Crystal  Space group  System  Theory  Cell parameter a [Å]  b-axis lattice constant [Å]  Lattice constant c [Å]  Mean distance between the dopant and its 4 nearest neighbours [Å]  Relative variation of the volume per atom [%]
Al$_7$PAs$_6$  Cm, No. 8  substitutional Sb impurity at the P site (SbP), 1 out of 5  DFT (r2SCAN)  13.29  4.008  12.02  2.608  1.049